| compound | symmetry | case | functional | remark | highest zone-center phonon [cm⁻¹] |
|---|---|---|---|---|---|
| BaCaIr2N2 | P-4m2 | - | DFT-PBEsol | without LO-TO splitting | 852 |
| YZn3 | Pm-3m | - | DFT-PBEsol | without LO-TO splitting | 193 |
| Sn3ZrTe8 | R-3m | - | rVV10 | without LO-TO splitting | 174 |
| MoLuO4Br | P-1 | uniaxially strained by +1.6% along [001], zero transverse strain | DFT-r2SCAN | without LO-TO splitting | 953 |